Calculated properties

| crystal | symmetry | method | result |
|---|---|---|---|
| Y3ScSb2 | Immm | r2SCAN+rVV10 | worst-axis resistivity scaling figure of merit ρ0 × λ 31.4 ×10⁻¹⁶ Ω m²; degree of transport spin polarisation 30 % |
| TaNb₂B₆ | P6/mmm | r2SCAN | nearest-neighbour spacing d(B–B) 1.78 Å; Nb–B nearest-neighbor distance 2.44 Å; Ta–B nearest-neighbor distance 2.44 Å |
| CaCo2(P2O7)2 | P1 | r2SCAN+U | effective electron mass at 3° to the c direction 12 mₑ |
| LiCo2P3O10 | P21/m | r2SCAN+U | ΔE_hull 0.0 meV/atom; theoretical density 3.61 g/cm³ |